1. InAl5Sb6 (space group Pm), neutral In vacancy, 48-atom cell: DD-r2SCANH calculated widest gap in the density of states around EF 1.008 eV, total spin magnetic moment of the cell 1 μ_B, maximum site-projected spin moment 0.288 μ_B
2. Ag₂RuSc₃ (space group P4/mmm, No. 123), neutral Sc-site vacancy (VSc) (14-fold site), 24-atom host supercell: DFT (r2SCAN) avg. 1NN radial relaxation around the defect (+ outward, − inward) -0.026 angstrom, maximum host-atom displacement 0.083 angstrom
3. Ga₃AuNi₄ (space group P4/mmm, No. 123), neutral Au-on-Ga antisite defect (AuGa) (site 1 of 3), 32-atom host supercell: r2SCAN+rVV10 electronic DOS in a window of about ±0.4 eV centered on the Fermi energy 0.465 states/eV per atom
4. Mo₃RbSe₃ (space group P6₃/m, No. 176): hybrid DFT (HSE06) calculated band-gap energy 0.0 eV